Computed values

| Crystal | Case | Functional | Remark | Log10 of the uptake rate on W(110) over that on SiO2 (150 °C) | Log10 of the uptake rate on W(110) over that on SiO2 (250 °C) |
|---|---|---|---|---|---|
| bare W(110) versus amorphous SiO2 with 4.1 OH per nm² | initial uptake of (cyclopentadienyl)tris(dimethylamido)hafnium after the inhibitor HCOOH (100 Pa; a layer with a one-molecule gap in each cell wherever it stays), precursor at 10 Pa | transition-state theory on optB88-vdW//r²SCAN+rVV10 (no better than guessing on published processes) | r2SCAN+rVV10 missed its lab check on sticking probabilities; first steps on ideal surfaces, not a film's selectivity; one patch of a glass that a learned potential made; the slab has a lower form; this approach missed its lab check on selectivity; uptake on SiO2 is rough; uptake on W(110) is rough | -8.6 | -9.0 |